First-principles data

monoclinic AlGa₂InSb₂As₂ (#8) was studied in HSE06, where its minimum distance from Al to its nearest neighbors equals 2.489 Å and its maximum distance from Al to its first-shell neighbors equals 2.659 Å.
NaAlSe2 (C2) was studied in r2SCAN, where its minimum distance from Al to its nearest neighbors equals 2.389 Å and its maximum distance from Al to its first-shell neighbors equals 2.404 Å.